DFT results

G0W0@r2SCAN predicts that cubic CdS (space group No. 216) has a theoretical difference between the direct and fundamental G0W0 band gaps without excitonic effects of 0.00 eV.